Calculated properties

crystal	symmetry	system	functional	remark	result
ZnCd5S4Se2	P3m1	-	HSE06	-	calculated energy band gap 1.68 eV
MgYInSiO6	R3	-	PBE0	-	cell volume per atom 10.3 Å^3/atom
ordered Rb0.5K0.5Sr0.75Ca0.25Sb	Fmm2	-	PBEsol	without LO-TO splitting	top zone-centre optical mode 184 1/cm
SnGe2Sb2Te6	R3m	external pressure of 6 GPa	rVV10	-	wavenumber of the lowest-lying optical phonon at the Brillouin zone centre (negative if imaginary) 35.13 1/cm
GaAg3Sr	I4mm	-	PBEsol	-	basal-plane ρλ 12.67 10⁻¹⁶ Ω m²; product of resistivity and electron mean free path along the c direction 21.07 10⁻¹⁶ Ω m²; VRH Poisson's ratio 0.427; polycrystalline longitudinal sound velocity 3.300 km s⁻¹; speed of sound (shear waves, polycrystal) 1.176 km s⁻¹; elastic Debye temperature θD 142.1 K
Cu2MgGeSe4	I-42m	-	r2SCAN	-	E_f -0.58 eV per atom
FeSc2Mg3	P4/mmm	-	r2SCAN-L	-	cell volume per atom 19.9 Å^3/atom
ordered Hf0.5Zr0.5N	Pmma	-	PBEsol	-	wavenumber of the lowest-lying optical phonon at the Brillouin zone centre (negative if imaginary) 131.4 1/cm; e-ph coupling constant 0.352; electronic mean free path at T = 300 K 10.00 nm
Si2CN4	Aea2	uniaxial [100] strain of +2.4%	HSE06	-	cell volume per atom 13.4 Å^3/atom
SnAg2MgSe4	I-42m	+0.5% equibiaxial strain in (100)	AM05	doubtful: the gap is so narrow that the bands may be crossed or inverted	calculated lowest direct bandgap 0.019 eV
AlNb4C2P	P-6m2	-	PET-MAD-S 1.6 (machine-learned potential)	-	VRH shear modulus G 122.7 GPa; isotropic Young's modulus in the Voigt–Reuss–Hill (VRH) scheme 302.5 GPa; elastic stiffness c11 325.5 GPa; elastic stiffness c12 108.7 GPa; elastic stiffness c13 128.1 GPa; elastic stiffness c33 317.0 GPa
Pt3BaGe2	P6/mmm	-	PET-OMat-S (machine-learned potential)	doubtful: it relaxed to a cell whose proportions differ from the given one's by over 8%	incompressibility 107 GPa